chalcopyrite AlCuS<sub>2</sub> (#122) / DFT-HSE06 / E<sub>form</sub>: -0.99 eV per atom
Ba<sub>2</sub>Ca<sub>2</sub>Ge<sub>2</sub>N<sub>6</sub>Sr (#15) / r2SCANh / E<sub>form</sub>: -0.85 eV per atom